Relaxed structures from a DFT study of As on Si's site at the 90° Shockley partial in Si (Fd-3m)

They can include metastable forms and reference structures, such as a clean host or a free molecule. Learned potentials proposed many of the starting structures, and made any amorphous part.

The defect in the dipole's cell (AsSi575, charge +1), relaxed in r2SCAN:
576
Lattice="18.8433 -18.9121 -0.0004 21.0148 18.9121 -0.0003 0 0 15.3992" pbc="T T T"
Si 23.082 -12.991 0.045
Si 18.671 -12.2 0.041
Si 25.255 -12.159 0.036
Si 11.929 -9.844 0.035
Si 14.169 -9.045 0.001
Si 9.705 -5.785 0.049
Si 30.719 5.803 0.048
Si 26.254 9.061 0.001
Si 28.493 9.86 0.035
Si 15.17 12.169 0.036
Si 21.755 12.212 0.042
Si 17.343 13 0.045
Si 21.007 -16.15 0.105
Si 16.557 -15.345 0.095
Si 16.456 -12.986 0.051
Si 7.475 -6.653 0.054
Si 9.695 -3.369 0.069
Si 31.775 -2.894 0.136
Si 5.067 -2.747 0.112
Si 35.359 2.763 0.113
Si 8.646 2.897 0.128
Si 30.726 3.386 0.074
Si 4.34 3.569 0.103
Si 32.95 6.669 0.055
Si 23.969 13 0.051
Si 17.248 15.352 0.108
Si 23.871 15.36 0.096
Si 19.422 16.163 0.105
Si 37.939 -0.392 0.192
Si 2.481 0.405 0.199
Si 4.738 -0.391 0.264
Si 35.678 0.406 0.262
Si 31.32 -0.619 0.533
Si 9.089 0.619 0.534
Si 29.057 -0.623 1.436
Si 11.359 0.629 1.423
Si 15.743 -0.394 1.688
Si 22.411 -0.385 1.75
Si 24.672 0.411 1.695
Si 26.367 -5.927 1.842
Si 26.427 -3.589 1.803
Si 13.148 -3.471 1.823
Si 19.899 -3.54 1.822
Si 28.642 -2.905 1.789
Si 15.449 -2.74 1.816
Si 22.136 -2.733 1.812
Si 18.005 0.397 1.75
Si 18.284 2.746 1.812
Si 24.97 2.755 1.817
Si 11.775 2.91 1.782
Si 27.269 3.49 1.828
Si 13.99 3.596 1.8
Si 20.52 3.552 1.824
Si 14.053 5.934 1.84
Si 15.294 -9.835 1.93
Si 21.945 -9.844 1.916
Si 28.519 -9.799 1.863
Si 17.526 -9.052 1.917
Si 24.141 -9.038 1.905
Si 30.738 -6.792 1.861
Si 17.558 -6.689 1.874
Si 24.161 -6.695 1.864
Si 13.085 -5.852 1.879
Si 19.792 -5.899 1.865
Si 20.63 5.911 1.865
Si 27.337 5.87 1.88
Si 16.258 6.704 1.862
Si 22.862 6.703 1.875
Si 9.685 6.797 1.858
Si 16.281 9.048 1.904
Si 22.897 9.066 1.918
Si 11.903 9.805 1.864
Si 18.477 9.854 1.916
Si 25.129 9.85 1.931
Si 17.694 -16.14 2.028
Si 19.892 -15.347 2.022
Si 13.092 -13.011 1.985
Si 19.785 -12.992 1.972
Si 15.319 -12.205 1.97
Si 21.983 -12.198 1.963
Si 10.814 -9.022 1.961
Si 10.827 -6.617 1.962
Si 32.916 -5.985 1.966
Si 6.318 -5.885 1.984
Si 32.862 -3.654 2.045
Si 6.245 -3.513 2.023
Si 34.989 -2.758 2.039
Si 8.466 -2.647 2.031
Si 31.96 2.665 2.032
Si 5.437 2.769 2.039
Si 34.181 3.529 2.024
Si 7.566 3.66 2.04
Si 7.506 5.991 1.967
Si 29.595 6.633 1.962
Si 29.61 9.038 1.96
Si 18.442 12.208 1.964
Si 25.106 12.221 1.97
Si 20.639 13.004 1.972
Si 20.536 15.36 2.023
Si 22.732 16.154 2.029
Si 1.406 -0.399 2.114
Si 39.01 0.412 2.112
Si 34.618 -0.413 2.211
Si 5.804 0.422 2.212
Si 8.085 -0.31 2.393
Si 32.34 0.327 2.383
Si 12.373 -0.303 3.418
Si 28.044 0.32 3.426
Si 25.751 -0.396 3.591
Si 14.668 0.407 3.588
Si 29.651 -3.752 3.737
Si 16.552 -3.537 3.747
Si 23.2 -3.53 3.741
Si 18.813 -2.749 3.744
Si 25.421 -2.738 3.718
Si 12.025 -2.645 3.74
Si 19.082 -0.398 3.681
Si 21.337 0.411 3.682
Si 28.398 2.661 3.741
Si 14.997 2.75 3.716
Si 21.607 2.762 3.744
Si 17.219 3.541 3.74
Si 23.868 3.552 3.748
Si 10.772 3.757 3.733
Si 18.638 -9.84 3.847
Si 25.224 -9.826 3.835
Si 27.42 -9.051 3.79
Si 20.852 -9.047 3.836
Si 14.198 -6.664 3.808
Si 20.883 -6.689 3.794
Si 27.422 -6.732 3.771
Si 29.641 -6.056 3.772
Si 16.452 -5.9 3.794
Si 23.097 -5.886 3.784
Si 17.323 5.898 3.783
Si 23.969 5.914 3.794
Si 10.778 6.062 3.771
Si 12.998 6.738 3.77
Si 19.537 6.7 3.794
Si 26.223 6.68 3.81
Si 13.001 9.058 3.79
Si 19.571 9.059 3.836
Si 15.198 9.833 3.835
Si 21.785 9.853 3.848
Si 16.556 -15.345 3.945
Si 16.456 -12.986 3.9
Si 23.081 -12.991 3.894
Si 18.672 -12.2 3.891
Si 25.254 -12.159 3.885
Si 11.93 -9.844 3.885
Si 14.169 -9.045 3.851
Si 7.475 -6.653 3.904
Si 9.705 -5.785 3.899
Si 9.695 -3.369 3.919
Si 30.726 3.386 3.919
Si 30.719 5.802 3.898
Si 32.949 6.669 3.904
Si 26.254 9.061 3.851
Si 28.494 9.86 3.885
Si 15.171 12.166 3.885
Si 21.754 12.213 3.891
Si 17.342 13.001 3.894
Si 23.969 13 3.9
Si 23.871 15.36 3.946
Si 21.006 -16.151 3.954
Si 31.775 -2.886 3.976
Si 5.067 -2.747 3.961
Si 37.944 -0.392 4.045
Si 2.477 0.404 4.046
Si 35.359 2.762 3.961
Si 8.646 2.897 3.978
Si 4.339 3.568 3.953
Si 17.246 15.353 3.952
Si 19.421 16.163 3.955
Si 4.736 -0.392 4.112
Si 35.687 0.406 4.11
Si 31.33 -0.608 4.374
Si 9.089 0.619 4.384
Si 29.063 -0.619 5.274
Si 11.359 0.629 5.273
Si 15.744 -0.394 5.538
Si 24.675 0.409 5.539
Si 26.429 -3.587 5.649
Si 28.643 -2.9 5.631
Si 22.414 -0.385 5.6
Si 18.006 0.397 5.6
Si 11.775 2.91 5.632
Si 13.99 3.596 5.65
Si 28.519 -9.799 5.712
Si 30.737 -6.79 5.707
Si 17.559 -6.689 5.724
Si 24.162 -6.694 5.713
Si 13.085 -5.852 5.729
Si 19.791 -5.899 5.714
Si 26.367 -5.925 5.69
Si 13.149 -3.471 5.673
Si 19.899 -3.54 5.673
Si 15.449 -2.74 5.666
Si 22.135 -2.733 5.662
Si 18.285 2.746 5.661
Si 24.971 2.754 5.666
Si 27.271 3.487 5.672
Si 20.52 3.552 5.673
Si 14.053 5.934 5.69
Si 20.63 5.911 5.714
Si 27.337 5.867 5.729
Si 16.258 6.704 5.713
Si 22.862 6.703 5.724
Si 9.685 6.797 5.708
Si 11.902 9.806 5.713
Si 13.092 -13.011 5.834
Si 19.786 -12.991 5.822
Si 15.319 -12.205 5.819
Si 21.984 -12.197 5.813
Si 15.294 -9.835 5.78
Si 21.945 -9.843 5.766
Si 17.526 -9.052 5.767
Si 10.814 -9.022 5.81
Si 24.141 -9.038 5.755
Si 10.827 -6.617 5.811
Si 32.916 -5.985 5.814
Si 6.318 -5.885 5.834
Si 7.506 5.991 5.816
Si 29.595 6.632 5.811
Si 16.281 9.049 5.755
Si 29.61 9.037 5.811
Si 22.897 9.066 5.767
Si 18.477 9.853 5.766
Si 25.129 9.85 5.781
Si 18.443 12.207 5.811
Si 25.106 12.221 5.819
Si 20.64 13.004 5.822
Si 17.696 -16.139 5.877
Si 19.893 -15.347 5.871
Si 32.861 -3.654 5.883
Si 6.245 -3.512 5.873
Si 34.989 -2.759 5.886
Si 8.466 -2.647 5.88
Si 31.96 2.665 5.878
Si 5.437 2.769 5.888
Si 34.181 3.529 5.871
Si 7.566 3.66 5.89
Si 20.536 15.36 5.871
Si 22.733 16.154 5.879
Si 1.41 -0.399 5.966
Si 39.016 0.413 5.962
Si 34.621 -0.414 6.057
Si 5.803 0.422 6.061
Si 8.084 -0.31 6.243
Si 32.345 0.328 6.227
Si 12.373 -0.303 7.267
Si 28.045 0.318 7.266
Si 25.752 -0.395 7.438
Si 14.668 0.407 7.438
Si 19.082 -0.398 7.531
Si 21.338 0.411 7.531
Si 27.42 -9.051 7.639
Si 20.883 -6.689 7.644
Si 27.421 -6.731 7.619
Si 29.641 -6.057 7.62
Si 16.452 -5.9 7.644
Si 23.097 -5.886 7.633
Si 29.646 -3.753 7.58
Si 16.551 -3.537 7.597
Si 23.2 -3.53 7.59
Si 18.813 -2.749 7.594
Si 25.422 -2.738 7.564
Si 12.025 -2.645 7.59
Si 14.997 2.75 7.566
Si 28.396 2.659 7.589
Si 21.608 2.762 7.594
Si 17.219 3.54 7.59
Si 23.868 3.552 7.596
Si 10.772 3.758 7.583
Si 17.323 5.897 7.633
Si 23.969 5.914 7.644
Si 10.779 6.063 7.621
Si 12.998 6.739 7.62
Si 19.538 6.7 7.644
Si 13.001 9.059 7.639
Si 16.457 -12.985 7.749
Si 23.082 -12.991 7.744
Si 18.672 -12.199 7.741
Si 25.255 -12.159 7.735
Si 11.93 -9.844 7.734
Si 18.638 -9.839 7.697
Si 25.224 -9.825 7.684
Si 14.169 -9.045 7.7
Si 20.853 -9.047 7.686
Si 14.198 -6.664 7.658
Si 9.705 -5.785 7.748
Si 30.719 5.801 7.748
Si 26.223 6.68 7.658
Si 19.571 9.058 7.686
Si 26.254 9.061 7.701
Si 15.197 9.835 7.686
Si 21.785 9.853 7.697
Si 28.493 9.86 7.734
Si 15.17 12.171 7.734
Si 21.755 12.213 7.74
Si 17.344 12.999 7.743
Si 21.006 -16.15 7.805
Si 16.559 -15.344 7.795
Si 7.475 -6.653 7.754
Si 9.695 -3.369 7.769
Si 31.772 -2.893 7.814
Si 5.067 -2.747 7.811
Si 35.362 2.765 7.807
Si 8.646 2.897 7.827
Si 30.724 3.383 7.764
Si 4.34 3.569 7.803
Si 32.95 6.668 7.752
Si 23.969 13 7.75
Si 17.25 15.35 7.795
Si 23.871 15.36 7.796
Si 19.424 16.163 7.804
Si 37.951 -0.393 7.896
Si 2.48 0.405 7.897
Si 35.695 0.41 7.948
Si 4.737 -0.391 7.963
Si 31.32 -0.618 8.208
Si 9.089 0.619 8.233
Si 29.058 -0.617 9.121
Si 11.359 0.628 9.122
Si 15.743 -0.394 9.387
Si 18.006 0.397 9.449
Si 24.676 0.41 9.386
Si 26.368 -5.925 9.539
Si 26.427 -3.586 9.498
Si 13.148 -3.471 9.523
Si 19.899 -3.54 9.523
Si 28.642 -2.898 9.475
Si 15.449 -2.74 9.516
Si 22.136 -2.733 9.511
Si 22.414 -0.385 9.45
Si 18.285 2.746 9.511
Si 24.97 2.755 9.516
Si 11.775 2.91 9.482
Si 27.27 3.49 9.519
Si 13.99 3.596 9.499
Si 20.52 3.552 9.522
Si 14.053 5.934 9.539
Si 15.294 -9.835 9.63
Si 21.946 -9.843 9.616
Si 28.519 -9.798 9.562
Si 17.526 -9.053 9.617
Si 24.142 -9.037 9.605
Si 30.738 -6.788 9.556
Si 17.558 -6.69 9.574
Si 24.162 -6.693 9.563
Si 13.085 -5.852 9.579
Si 19.791 -5.899 9.564
Si 20.63 5.911 9.564
Si 27.337 5.869 9.579
Si 16.258 6.703 9.562
Si 22.862 6.703 9.574
Si 9.685 6.798 9.558
Si 16.282 9.047 9.604
Si 22.897 9.066 9.617
Si 11.904 9.807 9.563
Si 18.478 9.853 9.616
Si 25.129 9.85 9.63
Si 17.696 -16.139 9.728
Si 19.893 -15.347 9.722
Si 13.092 -13.01 9.683
Si 19.786 -12.991 9.672
Si 15.32 -12.206 9.669
Si 21.984 -12.197 9.663
Si 10.814 -9.022 9.66
Si 10.827 -6.617 9.661
Si 32.916 -5.982 9.667
Si 6.318 -5.884 9.684
Si 32.869 -3.644 9.721
Si 6.245 -3.512 9.723
Si 35.003 -2.768 9.735
Si 8.466 -2.647 9.73
Si 31.96 2.675 9.732
Si 5.438 2.77 9.738
Si 34.189 3.529 9.722
Si 7.567 3.661 9.74
Si 7.507 5.992 9.666
Si 29.595 6.633 9.659
Si 29.609 9.038 9.66
Si 18.444 12.207 9.661
Si 25.106 12.221 9.669
Si 20.64 13.004 9.672
Si 20.537 15.359 9.721
Si 22.733 16.154 9.729
Si 1.411 -0.399 9.816
Si 39.017 0.413 9.815
Si 34.661 -0.423 9.909
Si 5.804 0.423 9.912
Si 32.396 0.337 10.004
Si 8.085 -0.31 10.093
Si 12.373 -0.303 11.117
Si 28.036 0.332 11.105
Si 25.743 -0.393 11.293
Si 14.667 0.407 11.287
Si 29.637 -3.752 11.426
Si 16.551 -3.537 11.447
Si 23.199 -3.53 11.44
Si 18.813 -2.749 11.444
Si 25.422 -2.738 11.414
Si 12.025 -2.645 11.439
Si 19.081 -0.398 11.38
Si 21.336 0.411 11.38
Si 14.997 2.75 11.416
Si 28.392 2.669 11.441
Si 21.607 2.762 11.444
Si 17.219 3.54 11.439
Si 23.867 3.553 11.446
Si 10.772 3.758 11.433
Si 18.638 -9.839 11.547
Si 25.225 -9.824 11.534
Si 27.423 -9.05 11.489
Si 20.853 -9.047 11.536
Si 14.197 -6.665 11.508
Si 20.882 -6.689 11.494
Si 27.422 -6.729 11.469
Si 29.645 -6.061 11.472
Si 16.452 -5.9 11.494
Si 23.097 -5.886 11.483
Si 17.323 5.897 11.482
Si 23.969 5.915 11.494
Si 10.779 6.062 11.471
Si 12.998 6.738 11.469
Si 19.538 6.7 11.493
Si 26.223 6.68 11.508
Si 13.001 9.058 11.489
Si 19.571 9.059 11.536
Si 15.198 9.833 11.534
Si 21.785 9.853 11.547
Si 16.56 -15.344 11.646
Si 16.457 -12.985 11.6
Si 23.083 -12.99 11.594
Si 18.672 -12.199 11.591
Si 25.256 -12.158 11.585
Si 11.929 -9.844 11.584
Si 14.169 -9.045 11.55
Si 7.475 -6.653 11.603
Si 9.705 -5.785 11.598
Si 9.695 -3.369 11.619
Si 30.722 3.386 11.619
Si 30.719 5.805 11.597
Si 32.95 6.669 11.603
Si 26.254 9.061 11.551
Si 28.493 9.861 11.584
Si 15.172 12.167 11.584
Si 21.755 12.212 11.591
Si 17.346 12.996 11.594
Si 23.969 13 11.6
Si 23.871 15.36 11.646
Si 21.007 -16.15 11.655
Si 31.782 -2.947 11.682
Si 5.067 -2.747 11.661
Si 37.952 -0.393 11.748
Si 2.481 0.405 11.748
Si 35.362 2.765 11.662
Si 8.646 2.897 11.677
Si 4.34 3.569 11.653
Si 17.251 15.347 11.653
Si 19.424 16.162 11.655
Si 4.738 -0.391 11.813
Si 35.696 0.411 11.816
As 31.319 -0.612 12.047
Si 9.089 0.619 12.083
Si 28.961 -0.634 12.984
Si 11.359 0.629 12.972
Si 15.743 -0.394 13.237
Si 24.669 0.412 13.24
Si 26.421 -3.587 13.348
Si 28.651 -2.925 13.342
Si 22.409 -0.384 13.3
Si 18.005 0.397 13.299
Si 11.775 2.91 13.332
Si 13.99 3.596 13.349
Si 28.519 -9.799 13.412
Si 30.737 -6.791 13.41
Si 17.558 -6.69 13.424
Si 24.161 -6.693 13.413
Si 13.085 -5.852 13.429
Si 19.791 -5.899 13.414
Si 26.369 -5.927 13.391
Si 13.148 -3.471 13.372
Si 19.899 -3.54 13.373
Si 15.449 -2.74 13.366
Si 22.135 -2.733 13.361
Si 18.284 2.746 13.361
Si 24.968 2.756 13.367
Si 27.268 3.491 13.375
Si 20.52 3.552 13.372
Si 14.053 5.934 13.389
Si 20.629 5.911 13.414
Si 27.336 5.87 13.429
Si 16.258 6.704 13.412
Si 22.862 6.703 13.424
Si 9.685 6.797 13.408
Si 11.903 9.805 13.412
Si 13.09 -13.011 13.535
Si 19.786 -12.991 13.522
Si 15.319 -12.207 13.519
Si 21.984 -12.197 13.513
Si 15.293 -9.836 13.48
Si 21.946 -9.842 13.466
Si 17.525 -9.053 13.467
Si 10.814 -9.022 13.51
Si 24.143 -9.037 13.455
Si 10.827 -6.617 13.511
Si 32.916 -5.988 13.513
Si 6.318 -5.884 13.534
Si 7.506 5.992 13.516
Si 29.595 6.632 13.511
Si 16.281 9.048 13.454
Si 29.61 9.038 13.509
Si 22.897 9.066 13.467
Si 18.478 9.853 13.466
Si 25.129 9.85 13.48
Si 18.444 12.206 13.514
Si 25.106 12.221 13.519
Si 20.64 13.004 13.522
Si 17.696 -16.139 13.578
Si 19.894 -15.346 13.571
Si 32.871 -3.654 13.609
Si 6.245 -3.512 13.573
Si 34.998 -2.765 13.587
Si 8.466 -2.647 13.58
Si 31.955 2.672 13.578
Si 5.437 2.769 13.588
Si 34.183 3.528 13.574
Si 7.566 3.66 13.59
Si 20.537 15.359 13.573
Si 22.733 16.154 13.579
Si 1.411 -0.399 13.667
Si 39.018 0.413 13.666
Si 34.623 -0.421 13.753
Si 5.804 0.423 13.762
Si 8.085 -0.31 13.943
Si 32.345 0.334 13.956
Si 12.373 -0.303 14.967
Si 28.031 0.331 15.001
Si 25.737 -0.397 15.14
Si 14.667 0.407 15.137
Si 19.08 -0.398 15.23
Si 21.335 0.412 15.231
Si 27.42 -9.053 15.339
Si 20.882 -6.689 15.343
Si 27.421 -6.733 15.321
Si 29.641 -6.062 15.324
Si 16.452 -5.9 15.344
Si 23.097 -5.887 15.333
Si 29.652 -3.758 15.298
Si 16.551 -3.537 15.297
Si 23.199 -3.531 15.289
Si 18.813 -2.749 15.294
Si 25.423 -2.74 15.269
Si 12.025 -2.645 15.289
Si 14.997 2.75 15.266
Si 28.395 2.671 15.293
Si 21.606 2.762 15.294
Si 17.219 3.54 15.289
Si 23.867 3.553 15.298
Si 10.773 3.758 15.283
Si 17.323 5.897 15.332
Si 23.969 5.915 15.344
Si 10.779 6.063 15.321
Si 12.998 6.738 15.319
Si 19.538 6.7 15.344
Si 13.001 9.058 15.34
Si 18.637 -9.84 15.397
Si 25.223 -9.826 15.385
Si 20.853 -9.048 15.386
Si 14.197 -6.664 15.358
Si 26.223 6.681 15.359
Si 19.571 9.058 15.386
Si 15.197 9.834 15.383
Si 21.785 9.853 15.397
